Calculated properties

1. Ga2AlSb3 [P63mc]: HSE06 theoretical max. energy gap near EF 0.936 eV, theoretical ε(lowest unoccupied) − ε(highest occupied) 0.936 eV
2. AuCu3-type UIr3, (111) surface plane, 6.9 Å film: PBEsol density of states within about 0.2 eV of the Fermi energy 1.366 states/eV per atom
3. Pt4Pd3 [Immm], (100) surface plane, 6.9 Å film: BEEF-vdW theoretical energy gap 0.0 eV
4. LaRh6Se8 [R-3], N at the Se position (NSe) (3-fold site), 1 in 16: HSE06 density of states within about 0.4 eV of the Fermi energy 0.331 states/eV per atom
5. ScBiS2, (010) surface slab, about 7 Å thick ({11-20} on the underlying hexagonal axes), with La for the outermost Sc: r2SCAN (remark: doubtful: the cells may differ in a second way, such as a distortion that only some of them made, so their differences needn't come from the stated change) ionisation energy 2.9 eV
6. Hf6PdAs2 [P31m], neutral interstitial Hf (Hf_i), 27-atom cell: r2SCAN+rVV10 density of states within about 0.4 eV of the Fermi energy 0.620 states/eV per atom
7. CdSbO2Cl [P21/m], (010) surface plane, 6.0 Å film: PBEsol surface formation energy 0.5 J m⁻²
8. LaVNiP2 [I-4m2]: HSE06 net magnetic moment μ 0.4 Bohr magnetons per atom